| formula | symmetry | case | functional | volume per atom [Å^3/atom] |
|---|---|---|---|---|
| hafnium titanate (HfTiO4) | I-4m2 | m/n superlattice, m = 1, n = 1 | LDA | 12.3 |
| NbMoSe4 | P-6m2 | - | PBE+D3(BJ) | 20.3 |
| Al4PAs2Sb | Amm2 | - | PBE | 24.4 |